Computed values

Task: estimate the r2SCAN+rVV10 result for an isolated GaN(112̄0) slab of 10 cation planes built from the P6_3mc wurtzite phase (uncapped, biaxial strain: -2%) (remark: not checked against measurements).
Answer: surface energy σ (mean of both faces, relative to the equally strained crystal) 2.29 J m-2, energy relative to the bulk wurtzite (P63mc) phase without strain 414.6 meV per cation, energy of the equally strained crystal that it was cut from relative to the bulk wurtzite (P63mc) phase without strain 21.2 meV per cation and absolute electrostatic potential energy difference between the vacuum regions on either side of the slab 0.00 eV

Task: estimate the r2SCAN+rVV10 result for monoclinic (P21/c) Hf0.5Zr0.5O2 with Zn on 6.25% of the cation sites and compensating vacancies on 3.12% of the O sites (stress-free, one quasi-random Hf15Zr15Zn2O62 cell) (remark: not checked against measurements).
Answer: smallest of the three pseudocubic lattice parameters 5.120 Å, middle pseudocubic lattice parameter 5.185 Å and longest pseudocubic lattice parameter 5.279 Å